First-principles data

Crystal, Space group, Theory, Re(ε) at 633 nm, ε_2 at 633 nm
orthorhombic PdBiSb, Pmn21, r2SCAN+rVV10, -6.4, 32
tetragonal YPtGa2Al4, P4/mmm, DFT (r2SCAN), 0.04, 23
tetragonal La4MgZn, P4/mmm, DFT (r2SCAN), -8.3, 25
tetragonal Sr2Pd4Bi3As, P-4m2, DFT (r2SCAN), -6.1, 8.2
tetragonal BaSr2LaRh, P4/mmm, DFT (r2SCAN), -0.78, 12
monoclinic Ta2Nb2C3, C2/m, DFT (r2SCAN), 1.9, 22
Y2ScAl6, P6/mmm, DFT (r2SCAN), 3.3, 20
rhombohedral Zr3TaC2N2, R-3m, DFT (r2SCAN), -7.1, 2.9
monoclinic La2AlSn2, C2/m, DFT (r2SCAN), 4.5, 20
Hf3AlCN, P-3m1, DFT (r2SCAN), 4.4, 26
triclinic Ba2Ir2As2N, P-1, DFT (r2SCAN), 2.7, 9.0
MgHfIrPt, I-4m2, DFT (r2SCAN), -5.8, 18
orthorhombic La2Cu2Si3, Cmcm, DFT (r2SCAN), 7.4, 24
orthorhombic La3Au2Ga3, Cmcm, DFT (r2SCAN), -0.67, 17
tetragonal SrAg2BS4, I-42m, DFT (r2SCAN), 3.2, 1.5
monoclinic Pd8Ge2Sb, C2/m, DFT (r2SCAN), -4.0, 17